Q: What does DFT-r2SCAN give for CoF2 [P42/mnm] (-2.4% biaxial strain in the (001) plane)?
A: The out-of-plane strain normal to (001) is 2.240 %.

Q: What does DFT-PBE give for hexagonal La₂Pd₄Ga₃Al₃ [#191] (biaxially strained by -1% in the (10-10) plane)?
A: The near-Fermi-level density of states (DOS, window half-width ≈ 0.4 eV) is 0.445 states/eV per atom, the strain-induced change in total energy is 2.384 meV atom⁻¹ and the average of the two in-plane principal stresses (tension taken as positive) is -2.037 GPa.

Q: What does DFT (LDA) give for BiSbS3 [C2] (+2.4% biaxial strain in the (100) plane)?
A: The calculated energy band gap is 1.09 eV.

Task: estimate the GW (G0W0@PBE) result for tetragonal MgZnTe₂ [#115].
Answer: calculated energy band gap 2.34 eV